Crystal	Symmetry	Theory	Remark	Result
V5Mo2O19	Pm	r2SCAN+U	-	volumetric mass density 3.15 g/cm^3; E_hull (compound itself excluded from the hull) 117 meV/atom
CoNiSi₂	P2₁/m, monoclinic	GGA-PBEsol	-	volumetric mass density 6.22 g/cm^3; E_hull (compound itself excluded from the hull) 40 meV/atom; density of states at the Fermi level 0.33 per eV per atom
Ba₁₃In₁₄OSe₁₂	Cm, monoclinic	HSE06 hybrid DFT	-	calculated Eg 0.00 eV
SmPt₂Ge	Pnma, orthorhombic	DFT-LDA	4f moments left out	net magnetization 0.00 Bohr magnetons per atom
ScHfTi2N4	R-3m	r2SCAN meta-GGA	-	bulk elastic modulus 263 GPa
CsNaBa₄Ta₆O₂₀	P4mm, tetragonal	r2SCAN+rVV10	-	net magnetization 0.00 Bohr magnetons per atom
ZrPt12	I4/mmm	r2SCAN meta-GGA	-	volumetric mass density 18.61 g/cm^3; E_hull (compound itself excluded from the hull) 244 meV/atom; cohesive energy Ec 5.81 eV atom⁻¹; density of states at the Fermi level 0.91 per eV per atom
Bi₃AlO₆	P2₁, monoclinic	r2SCANh	-	calculated Eg 3.80 eV